Within PET-OMAD-S (machine-learned potential), HfNi<sub>2</sub>Si<sub>2</sub> (I4/mmm, no. 139) is found to have a mean atomic volume of 13 A^3/atom.
Within DFT-PBEsol, MgHgTe<sub>2</sub> (Cm, no. 8) (remark: doubtful) is found to have a mean electronic dielectric constant ε<sub>∞</sub> of 9.233 and a n<sub>∞</sub> (orientational average) of 3.038.
Within DFT-PBEsol, HfCuPtPd (Pmmm, no. 47) is found to have a Hill-averaged Poisson ratio of 0.396, a longitudinal sound velocity v<sub>l</sub> (polycrystalline) of 4.161 km s⁻¹, an isotropic aggregate V<sub>S</sub> of 1.728 km s⁻¹ and a θ<sub>D</sub> from the mean sound velocity of 235.0 K.
NbReSSe<sub>3</sub> (P3m1, no. 156) was studied in rVV10, where its elastic stiffness coefficient c<sub>13</sub> equals 11.79 GPa, its elastic stiffness coefficient c<sub>33</sub> equals 78.68 GPa, its elastic stiffness coefficient c<sub>44</sub> equals 11.95 GPa, its maximum local spin moment equals 0.237 Bohr magnetons and its Hill-averaged Poisson ratio equals 0.312.
Within DFT (LDA), Pb4SSe2Te (R3m) (at 6 GPa) is found to have a mean atomic volume of 25 A^3/atom.
Within GFN1-xTB (tight binding), Ga2AlBP4 (P3m1) (-1.5% biaxial strain in the (10-10) plane) (remark: without LO-TO splitting) is found to have a top zone-centre optical mode of 665 cm-1.
Pt<sub>2</sub>CdAl (P4/mmm, no. 123) was studied in MN15-L (remark: doubtful), where its mean Fermi speed equals 7.071 10⁵ m/s.
KLiSnS<sub>2</sub> (C2/m, no. 12) was studied in PET-MAD-S 1.6+D3(BJ) (machine-learned potential), where its lowest zone-centre optic mode frequency (negative when imaginary) equals 37.98 cm-1.
ZrNi<sub>2</sub>Cd<sub>3</sub> (P6/mmm, no. 191) was studied in PET-OMat-S (machine-learned potential), where its mean atomic volume equals 18 A^3/atom.
Within hybrid DFT (HSE06), Ga<sub>4</sub>N<sub>3</sub>P (P3m1, no. 156) is found to have a density of states N(E) averaged over approximately E<sub>F</sub> ± 0.2 eV of 0.038 states/eV per atom.
AcGaF<sub>6</sub> (R-3m, no. 166) (under an applied pressure of 12 GPa) was studied in r²SCAN+SOC, where its mean atomic volume equals 12 A^3/atom.
CaSr2Br6 (R-3m) was studied in rVV10 (remark: without LO-TO splitting), where its top zone-centre optical mode equals 207 cm-1.
Within DFT-PBEsol, Cs2SnBr4I2 (I4/mmm) (remark: doubtful) is found to have a harmonic mean of the directional hole effective masses of 0.887 m₀.
Within MACE-MPA-0 (machine-learned potential), NaAlTe<sub>2</sub> (R-3m, no. 166) is found to have a compression modulus of 30 GPa.
Within DFT (r2SCAN), Nb2V3Al (R-3m) (-2.4% biaxial strain in the (11-20) plane) is found to have a (11-20) out-of-plane strain of 2.575 %.
Within DFT (LDA), Sr<sub>2</sub>TiO<sub>4</sub> (Pbam, no. 55) is found to have a theoretical E<sub>g</sub>^dir of 2.582 eV.
Within DFT (r2SCAN), In2GaSb3 (I-4m2) is found to have a lowest zone-centre optic mode frequency (negative when imaginary) of 41.07 cm-1, an average lattice thermal conductivity at 300 K of 11.84 W/(m·K), a lattice contribution to the thermal conductivity normal to the c axis at 300 K of 12.77 W/(m·K), a phonon thermal conductivity along the c-axis at 300 K of 9.979 W/(m·K) and a mean phonon thermal conductivity κ<sub>ph</sub> at 300 K, excluding phonon-isotope scattering of 11.94 W/(m·K).
Within DFT (LDA), TiNb<sub>5</sub> (P-6m2, no. 187) is found to have a mean atomic volume of 17 A^3/atom.
CsScMnCl<sub>6</sub> (P312, no. 149) was studied in DFT-PBEsol (remark: doubtful), where its effective mass of electrons equals 5.72 m₀.
Ga2B2AsBi3 (C2) was studied in DFT (r2SCAN), where its average bond length from Ga to its 4 closest atoms equals 2.659 Å and its average bond length from B to its 4 closest atoms equals 2.338 Å.
VReSb4 (Cm) was studied in DFT-PBEsol (remark: without LO-TO splitting), where its top zone-centre optical mode equals 273 cm-1.
Within MACE-MPA-0 (machine-learned potential), Na<sub>2</sub>CdSnSe<sub>4</sub> (I-4, no. 82) is found to have an elastic stiffness coefficient c<sub>44</sub> of 11.38 GPa, a highest Gamma-point phonon wavenumber of the calculated cell of 207.7 cm-1, a Hill-averaged Poisson ratio of 0.373, a longitudinal sound velocity v<sub>l</sub> (polycrystalline) of 3.063 km s⁻¹, an isotropic aggregate V<sub>S</sub> of 1.380 km s⁻¹ and a θ<sub>D</sub> from the mean sound velocity of 146.5 K.
Cu2CdSiSe4 (I-42m) was studied in DFT-PBEsol, where its θ<sub>D</sub> from the mean sound velocity equals 257.1 K.
Within optB88-vdW, CuGe2PdSr (I-4m2) is found to have a formation enthalpy of -0.6 eV/atom.